First-principles data

1. RuO4 adsorbed on the α-quartz SiO2 (0001) surface (9.7 geminal silanols nm⁻²), molecular adsorption, coverage 0.70 nm⁻²: CCSD(T)-corrected RPA+rSE//r2SCAN+rVV10 (remark: not checked against measurements) adsorption energy (negative if bound) -0.35 eV
2. NEt3 adsorbed on bare θ-TaN(0001), ending in Ta, molecular adsorption, coverage 1.12 nm⁻²: r2SCAN+rVV10 (remark: this method missed its lab check; the surface is metastable, as it has a lower form) adsorption energy (negative if bound) -1.32 eV
3. SiMe3(OMe) adsorbed on W(110), with half a layer of O in threefold hollows (2×1), molecular adsorption, coverage 0.88 nm⁻²: r2SCAN+rVV10 (remark: not checked against measurements; at best metastable, as a reacted form is lower in r2SCAN+rVV10) adsorption energy (negative if bound) -0.85 eV
4. HCOOH adsorbate on the Mo(110) slab with a pre-existing adlayer of 2.3 Cp rings/nm², slab area 1.75 × 10⁻¹⁴ cm² per cell: rev-vdW-DF2 (remark: this method missed its lab check on clean surfaces) adsorption energy (negative if bound) -1.61 eV